Calculated properties

SevenNet-0 (machine-learned potential) run on BaO6Cl2 (Fdd2), F substituting for O (site 2 of 3), 1 in 24 finished: substitutional energy = -1.5 eV
GGA-PBEsol run on iridium(III) sulfide (Pbcn, orthorhombic), (010) face, 12.0 Å thin film (remark: doubtful: the gap is so narrow that the bands may be crossed or inverted) finished: calculated energy band gap = 0.1 eV
LDA run on Hf-Ga-Al compound HfGaAl (P4/nmm, tetragonal), (100) face, 9.6 Å thin film finished: workfunction = 4.4 eV
GGA-PBEsol run on gallium tantalate (Pna2₁, orthorhombic) finished: volume per atom = 11 Å^3/atom
GGA-PBEsol run on Ni-Cu-Al compound NiCu₃Al (R3m, rhombohedral) finished: B0 = 157 GPa
mBEEF run on ruthenium palladium silicide Ru₄PdSi₅ (P4/mmm, tetragonal) (remark: doubtful: it includes the strain energy of another functional's geometry) finished: E_form = -0.6 eV atom⁻¹
r²SCAN run on Zr-Co-Bi compound Zr₃CoBi (P2₁/m, monoclinic) finished: volume per atom = 21 Å^3/atom
optB86b-vdW run on magnesium mercury sulfide MgHg₂S₃ (Imm2, orthorhombic) finished: CBM effective mass = 0.09 m0